DFT results

compound; space group; case; functional; result
SrMn2N3; Cmcm; -1.5% biaxial strain in the (010) plane; r²SCAN; "density of states within about 0.4 eV of the Fermi energy 0.589 states/eV per atom; E(ε) − E(0) 3.288 meV atom⁻¹; mean in-plane stress σ∥ (positive = tensile) -0.850 GPa"
C₈H₂₄Cl₂AgN₄O₈; P-1; -; HSE06+D3(BJ); density of states within about 0.4 eV of the Fermi energy 0.060 states/eV per atom